{"formula": "bare RuO₂(110) surface", "case": "ordered monolayer of the thiol C8H18S (R-SH → RS* + H*, R = octyl, H* on a surface anion), coverage 5.1 molecules nm⁻², 2 per surface cell", "xc": "BEEF-vdW on rev-vdW-DF2 geometries", "remark": "this kind of calculation missed its lab check; r2SCAN+rVV10's magnetism here may be an artefact; such changes were mostly too negative; a packing that reacted further is lower, so the layer may not last; without spin, though the layer may be magnetic", "change in work function on coating [eV]": -2.07}
{"formula": "clean Au(111)", "case": "ordered monolayer of the carboxylic acid C7H5F9O2 (R-COOH → RCOO* + ½ H2, R = 1H,1H,2H,2H-perfluorohexyl), coverage 2.75 molecules nm⁻², 1 per surface cell", "xc": "rev-vdW-DF2", "remark": "this kind of calculation missed its lab check; such changes were mostly too negative; without the herringbone reconstruction", "change in work function on coating [eV]": 0.07}